Simulation summary

* In$_{2}$NP (Pmn2$_{1}$, No. 31), (100) facet, film 3.8 angstroms in thickness: PET-OMat-S+D3(BJ) (machine-learned potential) surface energy 0.81 J m⁻²
* CdPbSSe (R3m, No. 160): PBEsol computed E$_{g}$ 0.50 eV
* 4H-Ag, (0001) facet, film 4.7 angstroms in thickness: r2SCAN surface energy 0.89 J m⁻²; vs experiment: Ag (Fm-3m): mean surface energy 1.14 J/m² (crystal-vapour)
* Na$_{2}$Mn$_{2}$AsSb (P4mm, No. 99), substitutional Ge impurity at the Sb site, substituted fraction x = 1/4: PBEsol (remark: not the ground state) substitutional energy 0.09 eV